We ran PBEsol on tetragonal FeCo2Sb (space group I4/mmm) (remark: without LO-TO splitting) and found that its top optical phonon is 240 cm-1.

We ran PBEsol on triclinic In2SnS5 (space group P1) (on the lattice of In2SnSe5) (remark: without LO-TO splitting) and found that its top optical phonon is 360 cm-1.

We ran PET-OMat-S (machine-learned potential) on tetragonal Ti2Pt2NiCuAl2 (space group P-4m2) (at 2.5 GPa) (remark: without LO-TO splitting) and found that its top optical phonon is 325 cm-1.

When Sr2MgSe3 (space group Immm) is calculated with PBEsol (remark: without LO-TO splitting), the top optical phonon is 210 cm-1.

When tetragonal LaHgAsO (space group P4/nmm) is calculated with SevenNet-0 (machine-learned potential) (remark: without LO-TO splitting), the top optical phonon is 390 cm-1.

When monoclinic Cu2ZnGa2Se5 (space group Cm) is calculated with PBEsol (remark: without LO-TO splitting), the top optical phonon is 262 cm-1.

We ran PBEsol on orthorhombic K2ZnS2 (space group Ibam) (remark: without LO-TO splitting) and found that its top optical phonon is 305 cm-1.

When orthorhombic Ca2BiSb2 (space group Immm) (-2.4% biaxial strain in the (100) plane) is calculated with HSE06 (remark: without LO-TO splitting), the top optical phonon is 195 cm-1.

We ran PBEsol on Li2InBS4 (space group I-4) (remark: without LO-TO splitting) and found that its top optical phonon is 632 cm-1.

We ran HSE06 on chalcopyrite zinc tin arsenide (space group I-42d) (-0.5% biaxial strain in the (001) plane) (remark: without LO-TO splitting) and found that its top optical phonon is 238 cm-1.

We ran PBEsol on CsLi2BiBr6 (space group R-3) (-0.5% biaxial strain in the (10-10) plane) (remark: without LO-TO splitting) and found that its top optical phonon is 257 cm-1.

When orthorhombic Zn4Al (space group Cmmm) is calculated with HSE06 (remark: without LO-TO splitting), the top optical phonon is 289 cm-1.

When rhombohedral Hg2Cd3S4Se (space group R3m) is calculated with PBEsol (remark: without LO-TO splitting), the top optical phonon is 288 cm-1.

We ran MACE-MPA-0 (machine-learned potential) on ScTaO4 (space group I-4m2) (remark: without LO-TO splitting) and found that its top optical phonon is 643 cm-1.

We ran r2SCAN on trigonal ZnHgSe2 (space group P3m1) (on the lattice of CdHgSe2) (remark: without LO-TO splitting) and found that its top optical phonon is 192 cm-1.

We ran r2SCAN on monoclinic nickel trialuminide (space group C2/m) (+2% uniaxial strain along [100]) (remark: without LO-TO splitting) and found that its top optical phonon is 408 cm-1.